First-principles data

[PBEsol] CaAgAs (space group P6_3/mmc, No. 194), on the lattice of CaAuAs: shear modulus (Hill average) = 31.98 GPa, Young's modulus (Hill average) = 81.78 GPa, elastic constant C11 = 147.6 GPa, elastic constant C12 = 77.49 GPa, elastic constant C13 = 26.16 GPa, elastic constant C33 = 67.52 GPa
[PBE] PdAuAgSn (space group R-3m, No. 166), at 5 GPa: density of states within about 0.2 eV of the Fermi level = 0.326 states/eV per atom